Task: estimate the DFT-r2SCAN result for the H-decorated Si dangling-bond defect (two Si-Si back bonds, one Si-O back bond) close to the Si(001)-HfO$_{2}$ interface (d = 0.5 Å into Si, interface 1: upper Si(001)/HfO$_{2}$) (remark: one site in one model; a lower structure may be missing; the same calculation in HSE06 missed its lab check).
Answer: binding energy (positive if bound) relative to interstitial H 7.9 Å into the Si (Fermi level at the VBM of Si) 2.34 eV, binding energy (positive if bound) relative to interstitial H 7.9 Å into the Si (Fermi level at mid-gap of Si) 2.72 eV and binding energy (positive if bound) relative to interstitial H 7.9 Å into the Si (Fermi level at the CBM of Si) 2.72 eV

Q: What does ωB97M-V/SMD//B3LYP-D4 give for Si-N bond breaking by HF$_{2}$⁻(aq) in SiCN modeled as a Si(CH$_{3}$)$_{2}$(NH$_{2}$)-NHSiH$_{3}$ cluster (3 additional explicit water molecules, 1 M etchant, associative mechanism) (remark: this method missed its lab check)?
A: The Gibbs energy of the reactant complex relative to the separated reactants (25 °C) is 14.2 kJ/mol, the Gibbs energy of the first transition state relative to the separated reactants (Si-F forms, 25 °C) is 52.8 kJ/mol, the Gibbs energy of the first intermediate relative to the separated reactants (adduct, 25 °C) is -13.7 kJ/mol, the Gibbs energy of the second intermediate relative to the separated reactants (adduct, 25 °C) is 65.3 kJ/mol and the Gibbs energy of the product complex relative to the separated reactants (25 °C) is -19.4 kJ/mol.

Task: estimate the DFT-HSE06 result for N_O in amorphous Ga-Zn oxide (Ga:Zn = 1:5) (threefold O site in the pristine host with Ga at 1.81 Å and Zn at 1.86 and 1.92 Å, E$_{F}$ = E$_{C}$, ½N$_{2}$ and ½O$_{2}$ as references) (remark: a learned potential made the glass; not checked against measurements, and a related check on crystals missed; a single hole may be bound too weakly; one site in one model).
Answer: formation energy (charge 0) 4.52 eV

Q: What does DFT-PBEsol give for edge dislocations with b = 1/2⟨110⟩ in cubic Ir (Fm$\bar{3}$m) (b = 1/2⟨110⟩, line direction ⟨112⟩, slip plane (111), periodic dislocation dipole, core separation 24 Å) (remark: not checked against measurements)?
A: The lowest change in an atom's Voronoi volume from the bulk (at the core) is -3.4 %, the highest change in an atom's Voronoi volume from the bulk (at the core) is 8.4 % and the width holding 25% to 75% of the edge component's slip is 9.5 Å.

Task: estimate the DD-PBE0 result for Cl on O's site in amorphous In-Ga-Zn oxide (In:Ga:Zn = 2:2:1) (at an O site originally bonded to Ga at 1.86 Å, In at 2.09 Å, In at 2.23 Å) (remark: a learned potential made the glass; not checked against measurements; one site in one model; the ion has left its site, so it's more like an interstitial near a neutral vacancy).
Answer: transition level below conduction band (+1/-1) -0.11 eV

Q: What does PBE0-D3(BJ)//ωB97X-D3(BJ) give for the gas-phase dissociative ionization e⁻ + Hf(iPr)Cl3 → HfCl3⁺ + iPr + 2 e⁻ (remark: not checked against measurements)?
A: The thermochemical threshold energy at 0 K is 10.68 eV.

Q: What does HSE06 on r²SCAN geometries give for an O atom (bonded to 2 In and 1 Zn at 1.93 to 2.18 Å) in amorphous In-Zn oxide (In:Zn = 1:1) (defect-free, quenched sample 1) (remark: such values missed their lab check; a learned potential made the glass)?
A: The quadrupole coupling C_Q of ¹⁷O is -6.18 MHz.

Q: What does HSE06 (partly with r²SCAN force constants) + T-matrix and Boltzmann transport give for substitutional Sb in alpha-Ge (charge state +1, free-carrier scattering neglected, defect concentration 1 × 10²⁰ cm⁻³) (remark: the same calculation in r2SCAN missed its lab check on dopants that give free carriers)?
A: The lattice thermal conductivity at 300 K (free paths limited by boundaries to 20 nm) is 7.84 W/(m K), the lattice thermal conductivity at 300 K (free paths limited by boundaries to 100 nm) is 16.8 W/(m K) and the lattice thermal conductivity at 300 K (free paths limited by boundaries to 1000 nm) is 30.8 W/(m K).

Q: What does B2GP-PLYP-D3(BJ)//ωB97X-D3(BJ) give for gaseous HfCpH (name: (cyclopentadienyl)hydridohafnium) (remark: a ground state's spin is unsure; a structure keeps a stray imaginary mode)?
A: The electronic energy of the triplet relative to the singlet is 0.08 eV.

Q: What does ωB97M-V//ωB97X-D3(BJ) give for gaseous CN⁺ (cation of: cyano radical)?
A: The ground-state spin multiplicity is 3.

Q: What does LDA on r²SCAN+rVV10 geometries give for the 180° domain wall on (10-10) in wurtzite Al0.667Sc0.167Y0.167N (the zigzag inversion boundary IDB*, one random arrangement of 216 sites) (remark: not checked against measurements)?
A: The wall energy is 153 mJ/m² and the mean barrier for the wall to move one step, held flat is 353 mJ/m².

Q: What does r²SCAN+rVV10 give for the reaction In(CH3)2* → InCH3* + CH3* (decomposition of an adsorbed fragment; the group's CH3 moves to a surface Ga atom that is three or more bonds from its site, and its In atom bonds to a surface N atom that is two bonds from its site) at two bonded surface atoms (Ga-H and N-In(CH3)2) on otherwise clean GaN(10$\bar{1}$0) surface (slab model with a 1.32 nm² lateral cell) (remark: not checked against measurements; the surface rearranged as it relaxed)?
A: The reaction energy is -0.28 eV and the reaction energy (to the product, at the best site found) is -0.68 eV.